Computed values

Q: What does r²SCAN give for amorphous zinc gallium tin oxide (Ga/(Zn+Ga+Sn) = 0.19, Sn/(Zn+Ga+Sn) = 0.12) (remark: a learned potential made the glass)?
A: The εs is 14.3.

Q: What does a learned potential give for amorphous Al40.5Y36Si13.5Ti10 oxide?
A: The mass density (ρ) is 3.867 g cm⁻³, the number of atoms per unit volume is 78.78 atoms/nm³ and the average cation coordination is 5.297.

Q: What does r²SCAN with HSE06's shift give for a-Ga–Ge–Sb–S (6 at.% Ga, 50 at.% Ge, 13 at.% Sb and 31 at.% S) (remark: a learned potential made the glass; this method failed a lab check: Tauc gap, between like materials)?
A: The calculated Tauc gap is 0.636 eV.

Task: estimate the r²SCAN result for amorphous Hf85Lu9Sr6 oxynitride with 50% N (remark: a learned potential made the glass).
Answer: εs 23.2